{"formula": "HZO", "sg": "Pc", "case": "vacancy-H pair (V_O–H_i), O position, neighbour shell 2 Hf + 2 Zr averaging 2.19 Å, spin moment 1 μB at q = 0, 0 μB at q = -1, metastable at q = 0", "xc": "HSE06", "remark": "one charge is never the lowest (negative U); one vibration describes it poorly; such values missed their lab check", "Huang–Rhys factor for lattice relaxation after the charge-state change -1 → 0, evaluated in charge state 0": 26, "accepting-mode phonon energy ħΩ for charge state 0, along the 0/-1 configuration coordinate [meV]": 35, "Huang–Rhys factor for lattice relaxation after the charge-state change 0 → -1, evaluated in charge state -1": 22, "accepting-mode phonon energy ħΩ for charge state -1, along the 0/-1 configuration coordinate [meV]": 34}
{"formula": "gas-phase dissociation MgCp2(OH2) → MgCp(OH2) + Cp", "xc": "r2SCAN-D4//ωB97X-D3(BJ)", "remark": "not checked against measurements", "bond dissociation energy D_0 [eV]": 3.23}
{"formula": "O vacancy near the interface of amorphous SiO2 on monolayer MoS2", "case": "3.2 Å into the amorphous SiO2 from interface 1, total charge 0, reaction: Si-Si + H2O → Si-OH + H-Si", "xc": "r2SCAN+rVV10 + transition-state theory with a kT/h prefactor", "remark": "one path at one site in one model; an end point may not be fully relaxed; may include a change elsewhere in the stack; not checked against measurements", "log10(k_rev/s⁻¹) with zero-point energy correction at 125 °C": -18.3, "log10(k_rev/s⁻¹) with zero-point energy correction at 400 °C": -5.3}
{"formula": "chlorinated monoclinic HfO2(-111), with 9.2 Cl per nm²", "case": "ligand transfer Cl* + Zn(CH3)2 → CH3* + ZnCl(CH3), which hands CH3 to a top Hf atom (originally bonded to 4 O and 3 Cl), 1.31 nm² cell", "xc": "HSE06-D3(BJ)//r2SCAN+rVV10", "remark": "not checked against measurements; a far lower form of the product probably exists; includes the strain of a crowded layer", "energy of the adsorbed product state with respect to the separated reactants [eV]": 0.38}
{"formula": "low-cristobalite SiO2(101) (single-silanol coverage: 4.9 nm⁻²)", "case": "band of the symmetric C-H stretch of CH3 bonded to C (one mode per cell) at the reacting site after the step O-H* + Hf(MeCp)2Me(OMe) → O-Hf(MeCp)Me(OMe)* + MeCpH, lateral cell size 1.6 nm²", "xc": "rev-vdW-DF2", "remark": "not checked against measurements; the product may have lower forms", "I_IR per cell (E ⊥ surface) [km/mol]": 18}
{"formula": "Ni2Si", "sg": "Pnma", "case": "dissolved Mg, rich limits set by the pure elements or spontaneous vacancies, ignoring other compounds", "xc": "PBEsol on r2SCAN geometries", "remark": "the same calculation in r2SCAN missed its lab check", "equilibrium E_a for Ni-vacancy-assisted diffusion from the ground-state site, Ni-rich [eV]": 4.38, "equilibrium E_a for Ni-vacancy-assisted diffusion from the ground-state site, Si-rich [eV]": 1.59}
{"formula": "lone strontium atom on a free-standing one-layer 1H-MoS2 membrane with a small pore of two neighbouring missing S columns", "xc": "r2SCAN+rVV10", "remark": "not checked against measurements; assumes that the spin changes freely; a lower state that displaces an atom of the sheet isn't counted", "penetration barrier through the sheet from the most stable site [eV]": 4.73}
{"formula": "amorphous In-Ga-Zn oxide (In:Ga:Zn = 1:1:2)", "case": "Zn atom (bonded to 4 O at 1.92 to 2.06 Å), defect-free, quenched sample 8", "xc": "r2SCAN with semicore states", "remark": "such values missed their lab check; a learned potential made the glass", "QCC C_Q for Zn-67 [MHz]": 15.1}
{"formula": "gallium arsenide", "case": "Sn dopant on an As site (Sn_As), charge 0, spin 1/2, about C1 symmetry, nucleus: As with 4 Ga at 2.45 to 2.47 Å, 3.99 Å from the atom with the most spin", "xc": "HSE06", "remark": "probably depends on the cell's size; sensitive to the k-mesh; rough, as it's sensitive to the k-mesh", "C_Q(⁷⁵As) [MHz]": -5.35, "asymmetry parameter η": 0.72}
{"formula": "Cr at the Rh(111)/α-Al2O3(0001) coincidence interface with Al-terminated α-Al2O3", "case": "most favourable interstitial site, a single solute atom per 0.75 nm², 3:1 in-plane cell ratio, misoriented by 30°, Al2O3 strained -2.2%/-2.2%", "xc": "r2SCAN", "remark": "not checked against measurements; an idealized interface, with no sites tried inside the Al2O3; the cell's two interfaces act on each other across the thin layer; the host has moments that may be an artifact", "solute binding energy relative to a substitutional site in bulk Rh, negative if bound [eV]": 0.87}
{"formula": "monoclinic ZrO2", "sg": "P21/c", "case": "Ru on Zr's site, charge +2, spin 1, about C1 symmetry, nucleus: O with 1 Ru at 2.03 Å and 3 Zr at 2.23 to 2.40 Å, 2.03 Å from the atom with the most spin", "xc": "HSE06", "remark": "the ground state is unsure", "oxygen-17 hyperfine interaction tensor eigenvalue closest to zero [MHz]": 5.30, "¹⁷O principal hyperfine coupling constant (middle by magnitude) [MHz]": -5.35, "largest-magnitude principal value of the ¹⁷O hyperfine tensor [MHz]": -16.0, "core correction A_1c to the ¹⁷O Fermi-contact hyperfine coupling [MHz]": 4.99}
{"formula": "iridium", "sg": "Fm-3m", "case": "Ar randomly substituted for Ir, defect-to-lattice-site ratio 2.9:100", "xc": "PBEsol", "ρ_calc [g/cm3]": 21.9, "volumetric strain with respect to the ideal crystal with an equal number of sites (error bar of at least 0.5 percentage points) [%]": 1.1}